Relaxed structures from a DFT study of a Ga vacancy near the interface of Al2SiO5 on GaN(0001)

They can include metastable forms and reference structures, such as a clean host or a free molecule. Learned potentials proposed many of the starting structures, and made any amorphous part.

A periodic cell (Al30Ga74H4N75O76Si15, charge +3), relaxed in r2SCAN:
274
Lattice="11.4785 0 0 -0.4415 11.47 0 0.5053 -0.5656 23.5528" pbc="T T T"
N 3.599 0.917 0.037
N 4.992 6.273 0.023
N 0.484 1.646 0.063
N 2.721 3.956 0.098
N 8.101 5.527 0.079
N 10.292 7.832 0.089
N 7.247 8.585 0.068
N 1.002 10.124 0.051
N 9.389 10.842 0.104
Ga 8.469 0.705 0.482
Ga 5.394 1.482 0.493
Ga 7.593 3.707 0.527
Ga 3.648 7.528 0.508
Ga 10.703 2.987 0.623
Ga 4.525 4.507 0.58
Ga 1.433 5.283 0.611
Ga 9.904 5.978 0.586
Ga 6.732 6.795 0.588
Ga 5.859 9.819 0.554
Ga 2.823 10.55 0.573
Ga 2.254 2.185 0.682
Ga 0.598 8.322 0.655
Ga 8.94 9.056 0.742
Ga -0.323 11.366 0.714
N 8.478 0.656 2.48
N 5.408 1.437 2.494
N 7.63 3.704 2.522
N 2.308 2.196 2.621
N 10.71 2.955 2.581
N 4.543 4.521 2.611
N 1.453 5.284 2.579
N 9.858 6.005 2.573
N 6.797 6.734 2.611
N 3.648 7.552 2.578
N 0.566 8.317 2.603
N 5.857 9.841 2.574
N 2.753 10.62 2.556
N -0.355 11.357 2.644
N 8.912 9.054 2.701
Ga 6.726 0.174 3.149
Ga 5.86 3.219 3.146
Ga 5.012 6.315 3.098
Ga 3.651 0.925 3.186
Ga 0.544 1.681 3.233
Ga 8.946 2.424 3.151
Ga 2.772 3.999 3.189
Ga 11.183 4.728 3.19
Ga 8.119 5.449 3.184
Ga 1.894 7.045 3.211
Ga 10.281 7.783 3.215
Ga 7.121 8.513 3.176
Ga 4.063 9.351 3.16
Ga 1.001 10.106 3.225
Ga 9.343 10.869 3.22
N 6.723 0.178 5.125
N 8.955 2.428 5.114
N 5.907 3.296 5.117
N 11.179 4.726 5.143
N 4.021 9.397 5.138
N 3.648 0.962 5.155
N 0.561 1.673 5.189
N 2.818 4.045 5.162
N 1.877 7.056 5.17
N 10.213 7.75 5.17
N 0.958 10.102 5.182
N 9.31 10.816 5.179
N 5.252 6.555 5.311
N 6.909 8.29 5.319
Ga 7.714 3.819 5.674
Ga 9.75 5.918 5.691
Ga 11.551 -0.107 5.828
Ga 8.482 0.68 5.797
Ga 5.408 1.496 5.773
Ga 2.327 2.233 5.809
Ga 10.713 2.949 5.772
Ga 4.584 4.508 5.814
Ga 1.443 5.268 5.796
Ga 3.547 7.689 5.832
Ga 0.523 8.323 5.821
Ga 8.942 9.029 5.835
Ga 5.702 9.962 5.82
Ga 2.698 10.674 5.825
N 6.27 7.224 5.956
N 6.494 7.012 7.258
N 7.589 3.756 7.65
N 8.48 0.696 7.738
N 5.367 1.498 7.713
N 10.687 2.98 7.72
N 4.493 4.532 7.726
N 1.425 5.287 7.734
N 9.812 6.045 7.652
N 3.592 7.609 7.739
N 8.913 9.101 7.745
N 5.773 9.923 7.731
N 11.544 -0.088 7.787
N 2.294 2.224 7.773
N 0.535 8.367 7.766
N 2.716 10.644 7.781
Ga 8.173 5.415 8.313
Ga 7.132 8.684 8.305
Ga 6.699 0.252 8.358
Ga 3.624 0.947 8.423
Ga 0.514 1.701 8.399
Ga 8.942 2.467 8.37
Ga 5.817 3.267 8.368
Ga 2.725 4.01 8.411
Ga 11.159 4.747 8.351
Ga 4.827 6.292 8.378
Ga 1.831 7.066 8.407
Ga 10.257 7.825 8.365
Ga 9.341 10.892 8.441
Ga 4.02 9.371 8.456
Ga 0.963 10.153 8.486
N 8.038 5.572 10.178
N 7.098 8.56 10.205
N 6.689 0.242 10.261
N 8.923 2.506 10.32
N 5.797 3.284 10.297
N 11.14 4.768 10.287
N 4.923 6.281 10.3
N 1.867 7.062 10.317
N 10.28 7.825 10.287
N 3.621 0.929 10.382
N 0.482 1.702 10.351
N 2.721 4.024 10.362
N 4.039 9.313 10.38
N 9.284 10.86 10.403
N 0.957 10.183 10.485
Ga 2.265 2.218 10.9
Ga 7.572 3.8 10.863
Ga 9.82 6.059 10.86
Ga 6.687 6.799 10.875
Ga 5.814 9.895 10.882
Ga 8.416 0.72 10.981
Ga 5.384 1.479 10.951
Ga 10.68 3.016 10.991
Ga 1.405 5.31 10.986
Ga 0.559 8.338 10.956
Ga 8.867 9.021 10.982
Ga 11.466 -0.052 11.067
Ga 4.48 4.522 11.057
Ga 3.604 7.54 11.111
Ga 2.788 10.61 11.145
H 8.847 8.602 12.445
O 6.827 6.417 12.64
O 6.079 10.334 12.571
O 2.222 2.096 12.748
O 7.556 3.844 12.696
O 9.768 5.68 12.675
O 0.968 8.19 12.738
O 8.348 1.093 12.832
O 5.455 1.823 12.796
O 11.079 0.38 12.901
O 11.087 3.164 12.874
O 4.156 4.164 12.905
O 1.149 5.456 12.867
O 3.56 7.034 12.859
O 3.33 10.416 12.884
Al 7.11 2.266 13.423
Al 0.605 1.787 13.531
Al 11.097 4.833 13.519
Al 8.18 5.437 13.519
Al 3.857 2.231 13.612
Al 2.157 6.631 13.805
Al 9.501 0.18 13.898
O 8.149 10.084 14.026
Si 6.461 10.078 14.086
Si 0.553 8.819 14.175
Al 6.334 7.051 14.262
Si 4.289 4.754 14.449
O 10.485 8.86 14.426
O 1.331 10.207 14.425
Si 2.876 10.782 14.383
O 3.455 0.881 14.631
O 8.108 7.025 14.597
O 5.917 8.655 14.595
O 8.848 4.464 14.832
O 5.587 5.581 14.815
Al 8.84 8.617 14.863
O 6.471 -0.27 15.13
O 7.138 2.428 15.087
O 4.097 3.243 15.131
O 2.968 5.513 15.101
O 1.169 7.545 15.069
O 0.791 1.751 15.199
O 11.22 5.263 15.285
O 9.735 0.766 15.465
O 3.56 10.273 15.84
Si 9.787 4.762 16.048
Al 0.117 6.768 16.434
O 8.633 9.198 16.438
Al 5.627 -0.373 16.64
Al 1.086 0.855 16.586
Si 6.702 2.45 16.584
O 5.335 1.53 16.839
Al 3.661 2.409 16.767
O 10.122 3.396 16.905
O 0.774 10.602 16.878
Al 9.515 1.353 17.023
O 1.778 3.526 17.009
Al 2.788 5.053 16.985
O 9.684 6.128 16.953
O 6.646 3.903 17.232
O 2.715 0.994 17.303
O 1.474 6.197 17.426
O 11.165 8.171 17.379
Al 2.669 10.648 17.393
O 7.8 1.613 17.535
O 4.039 3.904 17.743
O 3.904 6.628 17.704
O 6.713 6.798 17.741
Al 0.249 3.259 17.757
Si 8.155 9.697 17.843
O 6.542 10.132 17.751
O 11.318 1.401 17.9
Si 0.402 9.438 17.965
O 9.384 -0.283 18.229
Al 8.436 6.747 18.231
O 2.035 9.069 18.194
O 4.227 10.812 18.209
Si 5.327 6.913 18.534
Al 2.42 7.342 18.45
Al 5.589 4.095 18.594
O 8.441 8.452 18.857
O 11.336 4.095 19.246
Al 5.455 10.075 19.216
O 11.259 10.188 19.219
Al 10.766 0.141 19.257
O 8.832 5.32 19.283
O 4.975 8.308 19.323
Al 7.545 1.716 19.381
O 9.162 2.544 19.493
O 5.398 5.593 19.564
O 6.215 2.823 19.651
Si 9.752 4.098 19.693
O 7.116 0.063 19.961
O 2.092 6.96 20.056
O 10.694 0.891 20.912
O 5.359 10.03 21.097
O 1.769 -0.382 21.31
O 1.434 2.552 21.311
O 10.103 3.824 21.328
O 2.346 4.713 21.312
O 9.399 7.272 21.329
O 7.655 1.94 21.371
O 4.624 2.575 21.436
O 6.369 7.485 21.37
O 2.939 9.021 21.389
O 8.057 9.853 21.379
Al 9.438 2.131 21.52
Si 6.247 2.916 21.502
Al 0.471 4.215 21.514
O 6.698 4.461 21.533
Al 5.682 5.863 21.476
O 0.321 6.025 21.497
Si 2.424 6.343 21.495
O 4.065 6.663 21.54
Al 4.626 8.425 21.493
O 0.232 8.645 21.471
Si 6.767 10.8 21.482
Al 7.948 8.131 21.686
Al 0.845 0.976 21.75
Al 3.066 3.188 21.789
Si 1.53 9.581 21.817
Si 10.888 7.307 21.87
H 4.056 0.359 22.568
H 8.578 4.968 22.609
H 9.9 10.181 22.638
N 7.186 -0.361 23.277
N 9.48 1.91 23.431
N 2.329 6.51 23.392
N 6.327 2.681 23.452
N 11.714 4.15 23.502
N 4.641 8.732 23.512

A periodic cell (Al30Ga74H4N75O76Si15, charge +3), relaxed in r2SCAN:
274
Lattice="11.4785 0 0 -0.4415 11.47 0 0.5053 -0.5656 23.5528" pbc="T T T"
N 3.579 0.921 0.038
N 0.987 10.137 0.048
N 0.446 1.662 0.065
N 2.669 3.956 0.081
N 8.051 5.557 0.108
N 10.27 7.845 0.081
N 7.224 8.595 0.066
N 9.362 10.866 0.105
Ga 8.441 0.727 0.5
Ga 5.374 1.487 0.5
Ga 3.608 7.53 0.484
Ga 10.667 3.006 0.631
Ga 7.552 3.737 0.556
Ga 4.474 4.498 0.552
Ga 1.39 5.291 0.602
Ga 9.864 6.003 0.594
Ga 6.654 6.821 0.58
Ga 0.579 8.335 0.642
Ga 5.842 9.828 0.561
Ga 2.812 10.55 0.575
Ga 2.224 2.183 0.673
Ga 8.924 9.074 0.726
Ga -0.342 11.377 0.709
N 8.456 0.699 2.501
N 5.397 1.439 2.502
N 3.582 7.552 2.53
N 2.276 2.173 2.61
N 10.668 2.976 2.594
N 7.582 3.784 2.577
N 4.469 4.476 2.559
N 1.395 5.287 2.571
N 9.79 6.052 2.598
N 6.64 6.788 2.594
N 0.557 8.336 2.585
N 5.861 9.842 2.588
N 2.765 10.606 2.558
N -0.358 11.368 2.638
N 8.92 9.087 2.677
Ga 8.003 5.589 3.138
Ga 4.864 6.26 3.095
Ga 6.711 0.174 3.171
Ga 3.636 0.915 3.184
Ga 0.51 1.695 3.233
Ga 8.894 2.484 3.171
Ga 5.811 3.23 3.155
Ga 2.702 3.976 3.176
Ga 11.117 4.759 3.186
Ga 1.852 7.047 3.216
Ga 10.287 7.827 3.214
Ga 7.152 8.521 3.169
Ga 4.071 9.318 3.161
Ga 1.006 10.118 3.218
Ga 9.337 10.907 3.205
N 6.725 0.138 5.147
N 8.878 2.534 5.144
N 5.797 3.311 5.127
N 2.718 3.977 5.141
N 11.108 4.76 5.146
N 4.104 9.241 5.139
N 3.643 0.91 5.152
N 0.523 1.705 5.189
N 1.875 7.038 5.169
N 10.335 7.86 5.172
N 1.012 10.132 5.176
N 9.352 10.911 5.163
N 7.932 5.893 5.269
N 7.267 8.228 5.278
Ga 4.459 4.66 5.7
Ga 3.718 7.389 5.718
Ga 11.599 -0.075 5.827
Ga 8.473 0.715 5.801
Ga 5.377 1.474 5.775
Ga 2.313 2.195 5.802
Ga 10.674 2.979 5.793
Ga 7.527 3.754 5.808
Ga 1.422 5.255 5.78
Ga 9.951 6.107 5.807
Ga 0.634 8.361 5.827
Ga 9.079 9.143 5.823
Ga 5.778 9.845 5.82
Ga 2.781 10.588 5.814
N 7.35 6.992 5.917
N 7.094 6.915 7.197
N 8.507 0.7 7.74
N 5.388 1.48 7.715
N 10.7 2.981 7.737
N 7.599 3.744 7.718
N 4.507 4.525 7.685
N 1.448 5.27 7.729
N 9.893 6.058 7.716
N 3.673 7.549 7.698
N 8.99 9.126 7.738
N 5.83 9.878 7.728
N 11.586 -0.091 7.787
N 2.313 2.19 7.77
N 0.594 8.373 7.775
N 2.772 10.604 7.774
Ga 6.724 0.228 8.345
Ga 8.144 5.492 8.259
Ga 7.206 8.674 8.291
Ga 3.651 0.915 8.417
Ga 0.529 1.698 8.405
Ga 8.952 2.473 8.394
Ga 5.811 3.256 8.372
Ga 2.729 3.971 8.394
Ga 11.187 4.74 8.382
Ga 1.866 7.056 8.388
Ga 10.315 7.846 8.394
Ga 4.069 9.317 8.43
Ga 9.379 10.91 8.448
Ga 4.653 6.192 8.53
Ga 1.011 10.154 8.489
N 8.06 5.568 10.159
N 7.131 8.54 10.189
N 6.712 0.226 10.252
N 8.943 2.497 10.337
N 5.808 3.272 10.303
N 11.166 4.757 10.31
N 1.903 7.049 10.313
N 10.311 7.824 10.309
N 3.643 0.91 10.378
N 0.498 1.694 10.356
N 2.744 4.006 10.357
N 4.928 6.252 10.381
N 4.068 9.287 10.368
N 9.308 10.855 10.409
N 0.986 10.176 10.487
Ga 7.593 3.804 10.848
Ga 5.405 1.461 10.947
Ga 2.285 2.198 10.898
Ga 9.832 6.047 10.855
Ga 6.723 6.784 10.875
Ga 5.843 9.876 10.863
Ga 8.434 0.712 10.984
Ga 10.698 3.006 11.005
Ga 1.43 5.299 10.992
Ga 0.591 8.329 10.958
Ga 8.891 9.016 10.988
Ga 11.491 -0.061 11.075
Ga 4.495 4.479 11.099
Ga 2.82 10.593 11.138
Ga 3.616 7.546 11.159
H 8.841 8.597 12.45
O 6.836 6.409 12.644
O 6.097 10.309 12.557
O 2.236 2.084 12.746
O 7.566 3.842 12.687
O 9.779 5.672 12.677
O 0.984 8.178 12.741
O 8.356 1.086 12.835
O 5.465 1.817 12.791
O 11.094 0.376 12.907
O 11.1 3.157 12.885
O 4.152 4.146 12.932
O 1.17 5.447 12.874
O 3.572 7.037 12.9
O 3.343 10.386 12.883
Al 7.122 2.266 13.417
Al 0.621 1.782 13.537
Al 11.112 4.83 13.519
Al 8.191 5.431 13.519
Al 3.868 2.219 13.615
Al 2.163 6.62 13.828
Al 9.512 0.179 13.902
O 8.158 10.085 14.027
Si 6.469 10.071 14.077
Si 0.56 8.81 14.173
Al 6.341 7.043 14.266
O 10.49 8.853 14.418
O 1.339 10.196 14.425
Si 2.885 10.764 14.379
Si 4.29 4.741 14.475
O 3.471 0.862 14.623
O 8.116 7.021 14.6
O 5.929 8.65 14.595
O 8.834 4.461 14.846
O 5.586 5.577 14.824
Al 8.845 8.614 14.86
O 6.467 -0.275 15.116
O 7.139 2.423 15.082
O 4.102 3.226 15.145
O 2.963 5.494 15.122
O 1.169 7.539 15.075
O 0.81 1.76 15.203
O 11.212 5.265 15.284
O 9.746 0.775 15.467
O 3.564 10.26 15.84
Si 9.782 4.766 16.053
Al 0.102 6.775 16.438
O 8.635 9.199 16.433
Al 5.632 -0.388 16.631
Al 1.093 0.888 16.606
Si 6.711 2.447 16.581
O 5.35 1.519 16.84
Al 3.697 2.395 16.776
O 10.112 3.41 16.928
O 0.772 10.629 16.881
Al 9.518 1.35 17.027
Al 2.762 5.043 17.004
O 9.684 6.136 16.956
O 1.74 3.538 17.052
O 6.638 3.9 17.229
O 2.728 1.003 17.308
O 1.455 6.203 17.432
O 11.159 8.191 17.366
Al 2.669 10.653 17.388
O 7.805 1.616 17.535
O 4.03 3.898 17.743
O 3.886 6.627 17.712
O 6.696 6.802 17.733
O 6.538 10.133 17.739
Al 11.7 3.273 17.804
Si 8.15 9.7 17.835
O 11.308 1.412 17.92
Si 0.395 9.456 17.957
O 9.379 -0.282 18.226
Al 8.42 6.755 18.225
O 2.027 9.079 18.185
O 4.227 10.813 18.204
Al 2.403 7.352 18.447
Si 5.313 6.916 18.531
Al 5.582 4.097 18.593
O 8.428 8.457 18.852
Al 5.453 10.08 19.213
O 11.251 10.196 19.218
Al 10.75 0.142 19.269
O 11.306 4.103 19.301
O 8.8 5.33 19.28
O 4.969 8.314 19.318
Al 7.528 1.714 19.38
O 9.133 2.555 19.506
O 6.195 2.817 19.648
O 5.388 5.594 19.559
Si 9.706 4.109 19.716
O 7.108 0.057 19.951
O 2.056 6.986 20.053
O 10.656 0.897 20.924
O 5.347 10.037 21.095
O 1.739 -0.365 21.313
O 1.394 2.561 21.301
O 2.314 4.721 21.287
O 9.377 7.285 21.322
O 7.622 1.926 21.374
O 4.597 2.601 21.434
O 10.043 3.84 21.351
O 6.347 7.484 21.369
O 2.925 9.048 21.381
O 8.041 9.86 21.382
Al 9.399 2.14 21.539
Si 6.224 2.92 21.502
Al 0.429 4.227 21.488
O 6.687 4.463 21.524
Al 5.654 5.861 21.471
O 0.289 6.034 21.485
Si 2.394 6.349 21.482
O 4.036 6.674 21.516
Al 4.606 8.433 21.485
O 0.215 8.657 21.472
Si 6.752 10.809 21.484
Al 7.923 8.137 21.686
Al 0.809 0.988 21.755
Al 3.027 3.198 21.775
Si 1.512 9.596 21.813
Si 10.866 7.319 21.863
H 4.043 0.358 22.569
H 8.527 4.99 22.638
H 9.863 10.219 22.637
N 7.166 -0.355 23.283
N 2.295 6.515 23.37
N 9.436 1.935 23.454
N 6.301 2.686 23.452
N 11.667 4.168 23.501
N 5.444 5.699 23.539
N 4.627 8.734 23.506

A periodic cell (Al30Ga74H4N75O76Si15, charge +4, net moment 1 μB), relaxed in r2SCAN:
274
Lattice="11.4785 0 0 -0.4415 11.47 0 0.5053 -0.5656 23.5528" pbc="T T T"
N 3.604 0.942 0.03
N 10.336 7.85 0.05
N 1.014 10.149 0.028
N 0.496 1.687 0.051
N 2.729 3.98 0.088
N 8.112 5.553 0.059
N 7.259 8.633 0.133
N 9.416 10.91 0.052
Ga 8.475 0.746 0.469
Ga 5.39 1.521 0.491
Ga 7.592 3.73 0.52
Ga 6.715 6.79 0.523
Ga 3.664 7.545 0.498
Ga 5.829 9.903 0.472
Ga 10.706 3.021 0.611
Ga 4.525 4.531 0.585
Ga 1.437 5.3 0.598
Ga 9.924 6.003 0.554
Ga 0.633 8.345 0.629
Ga 9.034 9.116 0.628
Ga 2.827 10.576 0.554
Ga 2.263 2.214 0.674
Ga -0.292 11.408 0.689
N 8.481 0.694 2.471
N 5.403 1.468 2.492
N 7.613 3.742 2.502
N 9.864 6.046 2.533
N 5.834 9.917 2.518
N 2.768 10.637 2.545
N 2.314 2.219 2.614
N 10.702 2.989 2.579
N 4.544 4.556 2.614
N 1.452 5.302 2.573
N 6.768 6.801 2.576
N 3.664 7.564 2.57
N 0.598 8.342 2.579
Ga 7.189 8.619 2.639
N 9.002 9.122 2.612
N -0.327 11.397 2.622
Ga 6.727 0.219 3.133
Ga 8.93 2.476 3.143
Ga 5.85 3.249 3.147
Ga 8.097 5.518 3.108
Ga 4.072 9.358 3.134
Ga 3.648 0.943 3.178
Ga 0.547 1.723 3.22
Ga 2.773 4.019 3.187
Ga 11.171 4.767 3.18
Ga 5.017 6.337 3.171
Ga 1.91 7.058 3.198
Ga 10.314 7.808 3.164
Ga 1.015 10.13 3.203
Ga 9.371 10.93 3.174
N 8.243 5.34 5.038
N 6.719 0.191 5.117
N 8.928 2.437 5.118
N 5.832 3.251 5.128
N 11.169 4.752 5.144
N 10.297 7.81 5.136
N 4.029 9.357 5.125
N 9.357 10.902 5.14
N 3.623 0.942 5.155
N 0.546 1.715 5.181
N 2.782 4.019 5.162
N 1.893 7.045 5.164
N 0.965 10.121 5.169
N 5.138 6.374 5.367
Ga 0.122 -0.043 5.827
Ga 8.478 0.689 5.805
Ga 5.357 1.499 5.787
Ga 2.31 2.232 5.819
Ga 10.685 2.977 5.779
Ga 7.591 3.682 5.762
Ga 1.444 5.257 5.802
Ga 9.871 6.032 5.767
Ga 0.605 8.337 5.823
Ga 2.687 10.665 5.827
Ga 4.521 4.475 5.853
Ga 3.564 7.635 5.855
Ga 9.27 9.186 5.865
Ga 5.56 10.102 5.875
N 6.152 7.038 6.017
N 6.327 6.904 7.288
N 8.464 0.666 7.741
N 5.349 1.453 7.728
N 10.66 2.963 7.73
N 7.554 3.697 7.707
N 1.41 5.261 7.741
N 9.815 6.037 7.697
N 8.895 9.071 7.7
N 5.769 9.883 7.725
N 11.526 -0.114 7.783
N 2.266 2.184 7.784
N 4.443 4.453 7.771
N 3.563 7.568 7.761
N 0.525 8.352 7.767
N 2.71 10.61 7.783
Ga 8.196 5.339 8.347
Ga 7.108 8.6 8.255
Ga 6.689 0.223 8.384
Ga 3.602 0.915 8.444
Ga 0.489 1.68 8.417
Ga 8.928 2.429 8.408
Ga 5.777 3.22 8.421
Ga 2.684 3.965 8.449
Ga 11.158 4.719 8.382
Ga 4.764 6.213 8.431
Ga 1.808 7.034 8.432
Ga 10.257 7.805 8.393
Ga 3.992 9.321 8.476
Ga 0.953 10.135 8.501
Ga 9.321 10.879 8.46
N 8.023 5.533 10.193
N 7.082 8.514 10.158
N 6.668 0.204 10.279
N 8.902 2.469 10.348
N 5.772 3.245 10.341
N 11.119 4.737 10.305
N 4.889 6.237 10.341
N 1.835 7.026 10.34
N 10.258 7.816 10.297
N 3.601 0.897 10.398
N 0.455 1.674 10.362
N 2.684 3.993 10.396
N 4.019 9.274 10.393
N 9.264 10.829 10.407
N 0.942 10.16 10.492
Ga 2.24 2.184 10.923
Ga 7.55 3.767 10.893
Ga 9.807 6.041 10.862
Ga 6.663 6.763 10.875
Ga 5.801 9.845 10.873
Ga 8.394 0.682 11.008
Ga 5.362 1.44 10.986
Ga 10.659 2.99 11.021
Ga 1.368 5.278 11.045
Ga 0.54 8.316 10.973
Ga 8.831 8.992 10.983
Ga 11.449 -0.079 11.085
Ga 4.446 4.484 11.093
Ga 3.573 7.5 11.139
Ga 2.775 10.578 11.165
H 8.784 8.595 12.45
O 6.821 6.409 12.645
O 6.131 10.233 12.56
O 7.543 3.822 12.725
O 9.751 5.699 12.662
O 0.945 8.174 12.746
O 5.443 1.787 12.827
O 2.2 2.062 12.765
O 11.064 0.351 12.915
O 8.327 1.05 12.854
O 11.059 3.136 12.889
O 4.128 4.123 12.934
O 1.084 5.422 12.916
O 3.524 6.982 12.88
O 3.344 10.387 12.894
Al 7.1 2.234 13.447
Al 8.181 5.422 13.517
Al 0.583 1.769 13.552
Al 3.836 2.208 13.633
Al 11 4.798 13.589
Al 2.128 6.577 13.836
Al 9.493 0.144 13.92
Si 6.466 10.037 14.096
O 8.155 10.044 14.075
Si 0.55 8.801 14.185
Al 6.323 7.022 14.277
O 1.319 10.196 14.419
Si 2.87 10.758 14.389
Si 4.278 4.723 14.473
O 10.483 8.804 14.457
O 3.436 0.855 14.641
O 8.096 6.969 14.622
O 5.921 8.627 14.636
O 9.063 4.437 14.728
O 5.585 5.544 14.819
Al 8.838 8.563 14.898
O 6.456 -0.275 15.097
O 7.185 2.459 15.103
O 2.964 5.484 15.131
O 1.197 7.551 15.087
O 0.779 1.761 15.219
O 4.092 3.215 15.155
O 11.286 5.277 15.354
O 9.738 0.748 15.476
O 3.56 10.254 15.842
Si 9.836 4.767 16.07
Al 0.158 6.779 16.446
O 8.646 9.119 16.485
Al 5.631 -0.377 16.622
Al 1.097 0.86 16.598
Si 6.72 2.456 16.593
O 5.355 1.532 16.837
Al 3.674 2.409 16.8
O 10.13 3.404 16.938
O 9.647 6.131 16.946
O 0.774 10.604 16.88
Al 9.527 1.336 17.032
Al 2.791 5.045 17.01
O 1.79 3.515 17.057
O 6.67 3.913 17.238
O 2.726 0.99 17.316
O 11.176 8.16 17.405
Al 2.677 10.646 17.395
O 7.818 1.618 17.541
O 1.492 6.198 17.457
O 3.917 6.649 17.718
O 6.715 6.819 17.729
O 6.551 10.135 17.732
Al 0.256 3.254 17.793
O 4.059 3.914 17.755
O 11.321 1.399 17.917
Si 8.156 9.689 17.86
Si 0.408 9.44 17.971
O 9.394 -0.293 18.227
Al 8.433 6.767 18.228
O 2.043 9.078 18.2
O 4.239 10.817 18.2
Si 5.34 6.935 18.534
Al 2.434 7.357 18.459
Al 5.611 4.116 18.596
O 8.412 8.463 18.913
Al 5.472 10.099 19.207
O 11.263 10.186 19.227
Al 10.772 0.137 19.263
O 11.342 4.1 19.283
O 8.839 5.351 19.296
O 5.002 8.326 19.346
Al 7.548 1.732 19.373
O 9.154 2.568 19.512
O 5.427 5.614 19.565
O 6.222 2.837 19.652
Si 9.744 4.122 19.709
O 7.127 0.074 19.926
O 2.1 6.995 20.068
O 10.693 0.905 20.911
O 5.381 10.06 21.095
O 1.769 -0.352 21.298
O 1.443 2.575 21.287
O 10.089 3.844 21.341
O 2.367 4.731 21.291
O 9.41 7.312 21.343
O 7.644 1.919 21.375
O 4.629 2.581 21.432
O 6.396 7.503 21.398
O 0.257 8.663 21.443
O 2.962 9.072 21.359
O 8.071 9.905 21.396
Al 9.434 2.148 21.51
Si 6.248 2.926 21.5
Al 0.476 4.229 21.467
O 6.716 4.469 21.525
Al 5.699 5.875 21.462
O 0.312 6.027 21.457
Si 2.458 6.354 21.486
O 4.088 6.689 21.518
Al 4.635 8.45 21.456
Si 6.777 10.856 21.464
Al 7.964 8.179 21.648
Al 0.849 1.006 21.737
Al 3.074 3.206 21.777
Si 10.918 7.322 21.833
Si 1.546 9.609 21.789
H 4.064 0.39 22.561
H 8.598 4.975 22.589
H 9.929 10.293 22.582
N 7.188 -0.313 23.264
N 9.482 1.941 23.423
N 6.328 2.709 23.446
N 2.349 6.524 23.373
N 11.726 4.173 23.478
N 5.49 5.718 23.539
N 4.634 8.75 23.487
